Compound; Symmetry; experiment; Method; KR (300 K, r2SCAN+U) [GPa]
Fe₉O₁₀; P-1, #2; -; r2SCAN+U, Reuss's bound at 300 K; 155.6
Cr₄SiSe₈; F-43m, #216; -; r2SCAN+U, Reuss's bound at 300 K; 51.6
β-MnO2; P42/mnm; bulk modulus = 260 GPa (pyrolusite, isothermal); r2SCAN+U, Reuss's bound at 300 K; 238.8
HoCrO₄; I4₁/amd, #141; -; r2SCAN+U, Reuss's bound at 300 K; 139.1